Calculated properties

α-In2Se3-type monolayer of Ga2SSe2 (Se-Ga-S-Ga-Se from the bottom), in a form with sixfold metals and the middle anion centred (AbCaB), on its own relaxed lattice by DFT (LDA) (remark: not checked against measurements) → ΔE_tot w.r.t. the polar polymorph 423.63 meV per 5-atom cell
an α-In2Se3-type monolayer of Al2SSe2 (S-Al-Se-Al-Se from the bottom), the polar form is the one with its fourfold metal below, in a form with the polarity reversed, on its own relaxed lattice by DFT-PBEsol (remark: not checked against measurements) → ΔE_tot w.r.t. the polar polymorph 54.51 meV per 5-atom cell
monolayer of AlInTe3 adopting the α-In2Se3 structure, layer sequence Te–In–Te–Al–Te from top to bottom, the polar form is the one with its fourfold metal below, lowest form kept from a search in a 1×2 cell, on the polar form's lattice, space group P3m1 by r2SCAN+rVV10 (remark: not checked against measurements; only roughly relaxed, and may have returned to the polar or another known form) → ΔE_tot w.r.t. the polar polymorph 0.00 meV per 5-atom cell, magnitude of the potential step across it 1.12 V, geometric thickness (between the outermost planes of atomic centers) 7.06 angstrom